Q: What does r²SCAN give for SrCu₂Ga₃ in Cmcm?
A: The reflectance at a wavelength of 450 nm is 60 %, the reflectance at a wavelength of 550 nm is 60 %, the reflectance at a wavelength of 633 nm is 59 % and the reflectance at a wavelength of 650 nm is 59 %.

Q: What does r²SCAN give for Ag₂ZnAl₃ in P6₃/mmc?
A: The reflectance at a wavelength of 450 nm is 79 %, the reflectance at a wavelength of 550 nm is 80 %, the reflectance at a wavelength of 633 nm is 80 % and the reflectance at a wavelength of 650 nm is 80 %.

Q: What does r²SCAN give for ScZn₂In in P4/mmm?
A: The reflectance at a wavelength of 450 nm is 56 %, the reflectance at a wavelength of 550 nm is 54 %, the reflectance at a wavelength of 633 nm is 54 % and the reflectance at a wavelength of 650 nm is 54 %.

Q: What does r²SCAN give for Sr2ZnGa3 in Fmmm?
A: The reflectance at a wavelength of 450 nm is 26 %, the reflectance at a wavelength of 550 nm is 55 %, the reflectance at a wavelength of 633 nm is 64 % and the reflectance at a wavelength of 650 nm is 64 %.

Task: estimate the r²SCAN result for Nb₁₃Ru₃ in Amm2.
Answer: reflectance at a wavelength of 450 nm 60 %, reflectance at a wavelength of 550 nm 64 %, reflectance at a wavelength of 633 nm 66 % and reflectance at a wavelength of 650 nm 66 %

Q: What does r²SCAN give for Sc₃GeN in Cmcm?
A: The reflectance at a wavelength of 450 nm is 42 %, the reflectance at a wavelength of 550 nm is 38 %, the reflectance at a wavelength of 633 nm is 41 % and the reflectance at a wavelength of 650 nm is 40 %.

Task: estimate the r²SCAN result for Mg4In5Al in P4/mmm.
Answer: reflectance at a wavelength of 450 nm 86 %, reflectance at a wavelength of 550 nm 88 %, reflectance at a wavelength of 633 nm 87 % and reflectance at a wavelength of 650 nm 86 %

Task: estimate the r²SCAN result for Hf₃NiCu₂Al₃ in P-62m.
Answer: reflectance at a wavelength of 450 nm 52 %, reflectance at a wavelength of 550 nm 53 %, reflectance at a wavelength of 633 nm 54 % and reflectance at a wavelength of 650 nm 54 %